Computed values

Formula	Case	Theory	Remark	Energy released on binding a free OH radical (positive if bound), charge +1 throughout [eV]
a Ga dangling bond (backed by three N) with added OH near the interface of SiO2 on the polar faces of Al0.25Ga0.75N	0.6 Å into the Al0.25Ga0.75N from interface 1, the metal face, (0001), of Al0.25Ga0.75N against SiO2	r²SCAN	one site in one model; the site was built around H, so may be tight; a lower structure may be missing; not checked against measurements	1.77